Simulation summary

transition state of the gas-phase protolysis Ru(MeCp)2 + CH3OH → Ru(CH3O)(MeCp) + MeCpH, singlet path; MeCpH: 1-methylcyclopentadiene
functional: ωB97X-D3(BJ)
r(Ru–C) for the bond being broken: 2.17 Å
MBO(Ru–C) for the breaking bond: 1.38
r(H–O) for the bond being broken: 1.32 Å
MBO(H–O) for the breaking bond: 0.32
Ru-O distance (forming bond): 2.09 Å
Ru–O Mayer bond order (forming bond): 0.43

transition state of the gas-phase protolysis Ru(CH2CHCH2)2(cod) + N2H4 → Ru(CH2CHCH2)(NH2NH)(cod) + CH3CHCH2, singlet path; cod: 1,5-cyclooctadiene
functional: ωB97X-D3(BJ)
r(Ru–C) for the bond being broken: 2.45 Å
MBO(Ru–C) for the breaking bond: 0.63
r(H–N) for the bond being broken: 1.42 Å
MBO(H–N) for the breaking bond: 0.32
Ru-N distance (forming bond): 2.09 Å
Ru–N Mayer bond order (forming bond): 0.64

transition state of the gas-phase silylation Ru(CH2CHCH2)2(cod) + SiH4 → Ru(CH2CHCH2)(SiH3)(cod) + CH3CHCH2, singlet path; cod: 1,5-cyclooctadiene
functional: ωB97X-D3(BJ)
r(Ru–C) for the bond being broken: 2.25 Å
MBO(Ru–C) for the breaking bond: 0.75
r(H–Si) for the bond being broken: 1.78 Å
MBO(H–Si) for the breaking bond: 0.34
Ru-Si distance (forming bond): 2.45 Å
Ru–Si Mayer bond order (forming bond): 0.70